At the r²SCAN level, Mg3HfPt12 (P4/mmm) shows an energy of formation of -0.77 eV/atom. According to r²SCAN, CrW4Nb3 (P4/mmm) has an energy of formation of 0.05 eV/atom. At the r²SCAN level, La8Mg2In (C2/m) shows an energy of formation of -0.16 eV/atom. According to r²SCAN, AuMg4Sr (Pmma) has an energy of formation of -0.34 eV/atom.